Calculated properties

DFT-PBEsol gives ferroelectric orthorhombic HfO2 (+2.4% biaxial strain in the (010) plane) a min. optical phonon freq. at Γ (imag. as negative) of 114.6 cm-1, a mean electronic dielectric constant ε∞ of 5.059 and an orientationally averaged refractive index in the long-wavelength limit of 2.249. In experiments on unstrained HfO2 (phase not stated), the electronic permittivity is 4 (from refractive index squared) and the refractive index is 1.95 (infrared).

WC gives trigonal Cu2AlGaO4 [P-3m1, No. 164] an electron effective mass m* of 0.55 m_e.

DFT-r2SCAN gives cubic Ba2ZrPbO6 [Fm-3m, No. 225] a mean atomic volume of 15.3 A^3/atom.

PET-OMat-S (machine-learned potential) predicts that trigonal Mg6S4SeTe [P3m1, No. 156] has a mean atomic volume of 25.4 A^3/atom.

DFT-PBEsol predicts that orthorhombic SnSiO4 [Pmn2_1, No. 31] (remark: without LO-TO splitting) has a highest Γ-point phonon frequency of 863 cm-1.

r²SCAN+D3(BJ)-ATM+SOC predicts that trigonal In4Te2SeS [P3m1, No. 156] has a heat of formation of -0.54 eV atom⁻¹.

DFT-PBE gives monoclinic BaTi2O5 [C2/m, No. 12] an electron effective mass m* of 0.86 m_e.

rev-vdW-DF2 predicts that Nb2TiPdSi4 [Pm] has a mean density of states in a window of roughly ±0.2 eV centred on EF of 0.436 states/eV per atom.

LAK gives MgO [Fm-3m] a Voigt-Reuss-Hill Poisson ratio ν_VRH of 0.182, a longitudinal sound speed in the polycrystalline material of 9.937 km s⁻¹, an aggregate shear-wave velocity VS of 6.197 km s⁻¹ and a θD^el of 967.5 K. As measured, MgO (Fm-3m) has a Poisson's ratio of 0.182 (rock salt, 298 K, Hill average of single-crystal elastic constants, ultrasonic pulse), a longitudinal speed of sound of 9.696 km/s (rock salt, 293 K, Hill average of single-crystal constants, resonance), a transverse speed of sound of 6.05 km/s (rock salt, polycrystal) and a Debye temperature of 946 K (periclase, single crystal).

EAM (force field) gives alpha-Ti (+0.75% uniaxial strain along [0001]) an E_strain of 0.425 meV/atom and a tension-positive uniaxial stress of 1.011 GPa.

MEAM (force field) gives orthorhombic MnFeCoNi [Pmm2, No. 25] (+1.6% biaxial strain in the (001) plane, other dimensions held) an E_strain of 7.294 meV/atom and an average in-plane normal stress (+ tensile, − compressive) of 6.098 GPa.

MEAM (force field) predicts that bcc Fe (started as bcc) has a Voigt–Reuss–Hill shear modulus of 86.81 GPa, an aggregate Young's modulus Y (VRH) of 223.2 GPa, an energy relative to hcp of -29.29 meV/atom, a Voigt-Reuss-Hill Poisson ratio ν_VRH of 0.285, a longitudinal sound speed in the polycrystalline material of 6.051 km s⁻¹ and an aggregate shear-wave velocity VS of 3.315 km s⁻¹. Measurements on it find a shear modulus of 82 GPa (polycrystal, electrolytic), a Young's modulus of 197 GPa (298 K), a Poisson's ratio of 0.288 (300 K), a longitudinal speed of sound of 5950 m/s (298 K, electrolytic iron) and a transverse speed of sound of 3.23 km/s (polycrystal, 293 K).